First-principles data

CaCoGa3 [Pnma] by DFT-r2SCAN => electrons per atom (filled shells, Co 3d) 8.0, band centre from the Fermi level (filled shells, Co 3d) -1.71 eV, electrons per atom (filled shells, Ga 4s) 1.2, band centre from the Fermi level (filled shells, Ga 4s) -6.24 eV, electrons per atom (filled shells, Ga 4p) 2.3, band centre from the Fermi level (filled shells, Ga 4p) -3.14 eV
PbCr3(BO3)4 [R32] by r²SCAN+U => electrons per atom (filled shells, Pb 6s) 1.7, band centre from the Fermi level (filled shells, Pb 6s) -5.61 eV, electrons per atom (filled shells, Pb 6p) 0.8, band centre from the Fermi level (filled shells, Pb 6p) -4.19 eV, electrons per atom (filled shells, Cr 3d) 4.0, band centre from the Fermi level (filled shells, Cr 3d) -2.36 eV
KCeP4O12 [P21/c] by r²SCAN+U => electrons per atom (filled shells, K 3p) 6.0, band centre from the valence band top (filled shells, K 3p) -13.11 eV, electrons per atom (filled shells, Ce 5d) 1.0, band centre from the valence band top (filled shells, Ce 5d) -6.14 eV, electrons per atom (filled shells, Ce 4f) 1.2, band centre from the valence band top (filled shells, Ce 4f) -0.21 eV
Th2Pd2In [P4/mbm] by DFT-r2SCAN => electrons per atom (filled shells, In 5s) 1.2, band centre from the Fermi level (filled shells, In 5s) -5.51 eV, electrons per atom (filled shells, In 5p) 2.1, band centre from the Fermi level (filled shells, In 5p) -2.04 eV
NbPd3Se4 [P-43m] by r²SCAN+rVV10 => electrons per atom (filled shells, Pd 4d) 9.1, band centre from the Fermi level (filled shells, Pd 4d) -3.01 eV, electrons per atom (filled shells, Nb 4d) 4.3, band centre from the Fermi level (filled shells, Nb 4d) -3.05 eV, electrons per atom (filled shells, Se 4p) 4.3, band centre from the Fermi level (filled shells, Se 4p) -3.81 eV
K3TmF6 [P21/c] by DFT-r2SCAN => electrons per atom (filled shells, K 3p) 6.0, band centre from the valence band top (filled shells, K 3p) -9.21 eV, electrons per atom (filled shells, Tm 5d) 1.1, band centre from the valence band top (filled shells, Tm 5d) -1.26 eV, electrons per atom (filled shells, F 2p) 5.7, band centre from the valence band top (filled shells, F 2p) -0.63 eV
SrLa2InN [P4/mmm] by r²SCAN+rVV10 => electrons per atom (filled shells, La 5d) 1.9, band centre from the Fermi level (filled shells, La 5d) -1.63 eV, electrons per atom (filled shells, La 4f) 0.2, band centre from the Fermi level (filled shells, La 4f) -1.69 eV, electrons per atom (filled shells, In 5s) 1.3, band centre from the Fermi level (filled shells, In 5s) -4.87 eV
LaAu11Zn [C2/m] by DFT-r2SCAN => electrons per atom (filled shells, Zn 3d) 10, band centre from the Fermi level (filled shells, Zn 3d) -7.76 eV